Q: What does revPBE give for an As atom occupying a Ge lattice site (As_{Ge}) in ordered Si₀.₅Ge₀.₅ [R3̄m] (1 in 14) (remark: doubtful: it includes the strain energy of another functional's geometry)?
A: The energy of substitution is 0.53 eV.